Computed values

PBEsol run on Ca2AgIn (P4/mmm) finished: C33 = 59.39 GPa, C44 = 33.17 GPa, direction-averaged Drude plasma frequency = 5.743 eV, free-carrier plasma energy in the ab plane = 5.835 eV, Drude plasma frequency for light polarized along c = 5.556 eV, direction-averaged ρλ = 11.27 10⁻¹⁶ Ω m²
PBEsol run on HfZrB4 (P6/mmm) finished: C33 = 463.5 GPa, C44 = 270.4 GPa, direction-averaged Drude plasma frequency = 4.513 eV, free-carrier plasma energy in the ab plane = 4.657 eV, Drude plasma frequency for light polarized along c = 4.210 eV, direction-averaged ρλ = 22.66 10⁻¹⁶ Ω m²